## La4IrSe2S (space group P2/m)
r2SCAN+rVV10 results
elastic constant (C44): 52.2 GPa
elastic constant (C55): 29.9 GPa
elastic constant (C66): 37.2 GPa
elastic constant (C15): 1.0 GPa
elastic constant (C25): 14.0 GPa
elastic constant (C35): 4.6 GPa

## GdSb₂O₄I (space group No. 123)
r2SCAN meta-GGA results
volume: 17.6 Å³/atom

## Co₃Mg₂O₈ (space group No. 186)
r2SCAN+U results
electron density of states mass: 6.4 m_e
effective density of conduction states at 300 K: 4e+20 per cm³
distance to the next conduction band of its spin: 0.00 eV
distance to the conduction bottom of the other spin: 0.47 eV
hole mass: 8.6 m_e
hole density of states mass: 12 m_e

## CoPd9Cu2 (space group P4/mmm)
r2SCAN meta-GGA results
field gradient Vzz (Co): -2.88 ×10²¹ V/m²
field gradient's asymmetry (Co): 0.00
quadrupole coupling size (Co): 29.2 MHz
highest NQR line (Co): 6.26 MHz
field gradient Vzz (Cu): -0.01 ×10²¹ V/m²

## In₃Rh₄Mg (space group No. 139)
r2SCAN meta-GGA results
states at the Fermi level per eV per atom of its element (Rh 4d): 0.20
states at the Fermi level per eV per atom of its element (In 5s): 0.014
states at the Fermi level per eV per atom of its element (In 5p): 0.11

## CoCeSb₂ (space group No. 129)
r2SCAN meta-GGA results
shear modulus: 44.2 GPa
Young's modulus: 102 GPa
Poisson ratio: 0.16
density: 7.85 g/cm³
hydrostatic bulk modulus: 48.1 GPa
universal anisotropy index: 0.20

## SnIrY₃ (space group No. 63)
r2SCAN meta-GGA results
mean Bader charge (Y): 1.56 e
mean Bader charge (Ir): -2.68 e
mean Bader charge (Sn): -1.99 e

## F-type samarium pyrosilicate
HSE06 hybrid DFT results
remark: 4f levels left out
computed least direct gap: 6.97 eV

## BaLiKBr₄ (space group No. 11)
r2SCAN+rVV10 results
mean Bader basin volume (K): 22.0 Å³
mean Bader basin volume (Li): 3.6 Å³
mean Bader basin volume (Ba): 27.9 Å³
mean Bader basin volume (Br): 41.4 Å³

## Pt₄Pd₂Mg (space group No. 12)
r2SCAN meta-GGA results
colour CIELAB (L*): 87
colour CIELAB (a*): 1
colour CIELAB (b*): 3
colour CIELAB (C*): 3

## MoO₅P (space group No. 9)
r2SCAN+U results
mean Bader basin volume (Mo): 9.8 Å³
mean Bader basin volume (P): 2.7 Å³
mean Bader basin volume (O): 14.8 Å³

## CsNpF6 (space group R-3)
r2SCAN meta-GGA results
sizes of spin moments (with spin-orbit coupling, Np): 1.65 μB
net spin moment (with spin-orbit coupling): 1.88 μB per formula unit

## SnInAu (space group No. 216)
r2SCAN meta-GGA results
bulk modulus: 73 GPa

## Al₅Ni₄La₂ (space group No. 69)
r2SCAN meta-GGA results
shear modulus: 52.4 GPa
Young's modulus: 134 GPa
Poisson ratio: 0.28
density: 5.59 g/cm³
hydrostatic bulk modulus: 99.8 GPa
universal anisotropy index: 0.38

## Rh₉V₂Ti (space group No. 123)
r2SCAN meta-GGA results
mean Bader basin volume (Ti): 8.9 Å³
mean Bader basin volume (V): 9.1 Å³
mean Bader basin volume (Rh): 15.1 Å³

## FeAgKBr₅ (space group No. 15)
r2SCAN+U+rVV10 results
nearest neighbours (Fe–Br): 2.35 Å
nearest neighbours (Ag–Br): 2.55 Å
nearest neighbours (K–Br): 3.21 Å

## RuAgO₄ (space group No. 82)
r2SCAN meta-GGA results
nearest neighbours (Ru–O): 1.74 Å
nearest neighbours (Ag–O): 2.22 Å

## Y3AuAl3Ge2 (space group P-62m)
r2SCAN meta-GGA results
states at Fermi level with spin-orbit coupling: 0.47 per eV per atom

## SnGa₃Pt₂Sr₂ (space group No. 8)
r2SCAN meta-GGA results
electrons per atom (filled shells, Pt 5d): 9.1
band centre from the Fermi level (filled shells, Pt 5d): -3.62 eV
electrons per atom (filled shells, Ga 4s): 1.3
band centre from the Fermi level (filled shells, Ga 4s): -6.25 eV
electrons per atom (filled shells, Ga 4p): 2.4
band centre from the Fermi level (filled shells, Ga 4p): -2.88 eV

## Al₂Ca₅Si₃O₁₄ (space group No. 15)
HSE06 hybrid DFT results
computed band gap: 6.59 eV

## Sn₂IrSr (space group No. 63)
r2SCAN meta-GGA results
permittivity at 633 nm (ε1): 2.3
permittivity at 633 nm (ε2): 14

## CrNiSbO₆ (space group No. 102)
HSE06 hybrid DFT results
sizes of the largest moments within atomic spheres (Ni): 1.66 μB
sizes of the largest moments within atomic spheres (Cr): 1.16 μB

## Cd2CP2O6Cl2·5H2O (space group P-1)
r2SCAN+rVV10 results
field gradient Vzz (C): -4.95 ×10²¹ V/m²
field gradient's asymmetry (C): 0.63

## SnIr (space group No. 191)
r2SCAN meta-GGA results
reflectance (450 nm): 47 %
reflectance (550 nm): 58 %
reflectance (633 nm): 59 %
reflectance (650 nm): 59 %